First-principles data

Calculations on In0.375Ga0.625P0.125Sb0.875/In0.75Al0.25P on GaAs0.3125Sb0.6875(001) with HSE06 + SOC yield an electron barrier from the first layer into the second of -0.00225 eV, a hole barrier from the first layer into the second of 1.15 eV, a calculated first layer's gap of 0.437 eV and a calculated second layer's gap of 1.59 eV.

With r²SCAN+rVV10 with HSE06 band edges, we obtain for cubic Ge (111)/trigonal La2O3 (01-11), coincidence cell 2 a valence offset (film less substrate) of 3.37 eV and a conduction offset (film less substrate) of -1.24 eV.

Calculations on tetragonal Cs2HgO2 (001)/B1 LiF (100) with r²SCAN+rVV10 with HSE06 band edges yield a valence offset (film less substrate) of 3.83 eV and a conduction offset (film less substrate) of -4.61 eV.

Calculations on the (111) GaPt6Er surface in P4/mmm, tetragonal with DFT (r2SCAN) yield a work function of 4.39 eV.

Calculations on tetragonal LaOCl (001) on orthorhombic LaOS (111), coincidence cell 2 with r²SCAN+rVV10 yield a work of separation of 0.339 J/m², a shortest distance across of 3.02 Å and an interface dipole of 0.269 eV.

With r²SCAN+rVV10 with HSE06 band edges, we obtain for cubic SrO (100)/ferroelectric orthorhombic HfO2 (100) a valence offset (film less substrate) of 1.05 eV and a conduction offset (film less substrate) of -0.212 eV.

With r²SCAN+rVV10, we obtain for tetragonal SnO2 (101) on high-temperature BaSiO3 (001) a work of separation of 1.35 J/m², a shortest distance across of 2.13 Å and an interface dipole of 3.23 eV.

With r²SCAN+rVV10, we obtain for orthorhombic BaBr2 (100) on cubic SrSe (100) a work of separation of 0.444 J/m², a shortest distance across of 3.02 Å and an interface dipole of 0.536 eV.

With r²SCAN+rVV10 with HSE06 band edges, we obtain for cubic Si (110)/cubic Y2O3 (110) a valence offset (film less substrate) of 3.50 eV and a conduction offset (film less substrate) of -1.07 eV. In experiments on the interface of Si with Y2O3, the valence band offset is 1.6 eV (Si's edge is the higher, film, XPS) and the conduction band offset is 3.3 eV (in size, film, XPS).

With r²SCAN+rVV10 with HSE06 band edges, we obtain for cubic InSb (110)/B1 NaI (110), coincidence cell 3 a valence offset (film less substrate) of 2.29 eV and a conduction offset (film less substrate) of -2.09 eV.

Calculations on ML ZrNCl/Al (111) with r²SCAN+rVV10 yield a unrelaxed work of separation of 0.283 J/m², a spacing of 3.53 Å, a work function of the contact of 4.17 eV and a change of vacuum level on adding the sheet of 0.576 eV.

With r²SCAN+rVV10, we obtain for face-centered cubic Pt (111) on tetragonal ZnF2 (101) a shortest distance across of 2.25 Å and an interface dipole of -0.343 eV.

Calculations on the AlSb0.75As0.25/CdSe0.8125S0.1875 heterojunction, (110) orientation, at the in-plane lattice constant of GaSb with HSE06 + SOC yield a hole barrier from the first layer into the second of 1.18 eV, a calculated first layer's gap of 1.46 eV and a calculated second layer's gap of 1.44 eV.

With r²SCAN+rVV10, we obtain for body-centered cubic Mo (110) on C49 ZrSi2 (010) a work of separation of 5.27 J/m², a shortest distance across of 2.55 Å and a contact potential of -0.626 eV.

With r²SCAN+rVV10, we obtain for cubic CdS (110) on monoclinic SrBiO3 (10-1), coincidence cell 2 a work of separation of 1.02 J/m², a shortest distance across of 2.22 Å and an interface dipole of 1.99 eV.

Calculations on face-centered cubic Pb (111) on cubic SrS (100) with r²SCAN+rVV10 yield a shortest distance across of 3.07 Å and an interface dipole of 0.961 eV.

With r²SCAN+rVV10, we obtain for α-Ga (001) on cubic ZnS (110) (remark: this method failed a lab check: work of separation) a work of separation of 0.590 J/m².

Calculations on monolayer PtSe2 on AuIn2(111) with r²SCAN+rVV10 yield a unrelaxed work of separation of 0.616 J/m², a spacing of 2.55 Å, a work function of the contact of 4.22 eV and a change of vacuum level on adding the sheet of 0.626 eV.

With r²SCAN+rVV10 with HSE06 band edges, we obtain for cubic SrTiO3 (110)/monoclinic Pb2O3 (100) a valence offset (film less substrate) of -1.11 eV and a conduction offset (film less substrate) of 0.238 eV.

With HSE06 + SOC, we obtain for the GaSb0.4375As0.5625/Al0.9375In0.0625As heterojunction, (001) orientation, at the in-plane lattice constant of InP an electron barrier from the first layer into the second of 0.217 eV, a hole barrier from the first layer into the second of 0.752 eV, a calculated first layer's gap of 0.690 eV and a calculated second layer's gap of 1.66 eV.

With r²SCAN+rVV10 with HSE06 band edges, we obtain for a rutile-type IrO2 (100)/cubic AlSb (110) Schottky contact (remark: this method failed a lab check: a barrier's change between two metals on one substrate) an electron barrier of 1.24 eV and a hole barrier of 0.310 eV.

Calculations on Fm-3m AgCl(100) on P-3m1 La2O2S(01-11) with r²SCAN+rVV10 yield a work of separation of 0.958 J/m², a shortest distance across of 2.35 Å and an interface dipole of 1.15 eV.

With DFT (r2SCAN), we obtain for the (011) W9Nb surface in P2/m, monoclinic a surface energy of 3.72 J/m2.

Calculations on Fm-3m CaSe(100) on R3m GeTe(11-20) with r²SCAN+rVV10 with HSE06 band edges yield a valence offset (film less substrate) of -0.829 eV and a conduction offset (film less substrate) of 1.31 eV.